Calculated properties

- otherwise clean GaSb(110) surface, reaction In(CH3)2* → InCH3* + CH3(g) (desorption of a radical) at a surface Sb atom, lateral cell area of 1.58 nm²: r²SCAN+rVV10 length of the In-C bond before it breaks 2.17 Å